{"compound": "pristine β-Si₃N₄(0001)", "system": "surface Si atom (bonded to 3 N, and to C of the adsorbate; 0.2 Å below the adsorbate-free surface's top heavy atom; one of 2 alike) beside reacted Pt(MeCp)Me3 (split into C9H15Pt (on N and Si) and H (on N)), adsorption density 0.67 nm⁻²", "method": "r2SCAN ΔSCF on r2SCAN+rVV10 geometries", "remark": "its lab check passed, but had no case like this; the surface is metastable, as it has a lower form; other products may be lower", "core-level Si 2p3/2 binding energy (from the vacuum level of the adsorbate-free surface, calibrated to one measured line) [eV]": 107.10, "core-level Si 2p3/2 binding-energy shift (relative to the substrate's own line) [eV]": 0.29, "initial-state part of the Si 2p3/2 shift (relative to the substrate's own line) [eV]": 0.24, "final-state (screening) part of the Si 2p3/2 shift (relative to the substrate's own line) [eV]": 0.05}
{"compound": "bare C54-TiSi2(001)", "system": "surface Si atom (bonded to 2 Si and 4 Ti, and to O of the adsorbate; 0.1 Å below the adsorbate-free surface's top heavy atom) beside reacted SO2 (split into 2 × O (on Si and Ti) and S (on Si and Ti)), coverage 0.64 per nm²", "method": "PBEsol ΔSCF on r2SCAN+rVV10 geometries", "remark": "its lab check passed, but had no case like this; the thin slab distorts; the surface is metastable, as it has a lower form; other products may be lower", "core-level Si 2p3/2 binding energy (from the Fermi level, calibrated to one measured line) [eV]": 100.00, "core-level Si 2p3/2 binding-energy shift (relative to the substrate's own line) [eV]": 0.84}